DFT results

Calculations on cubic LaAlO3 in Pm-3m with HSE06 yield a formation energy of -3.44 eV per atom. Measurements on LaAlO3 (perovskite, R-3c) find a formation enthalpy of -1801.6 kJ/mol (298 K). With HSE06, we obtain for Ca2Al3O6 in P63mc a net magnetic moment of 0.00 μB per atom.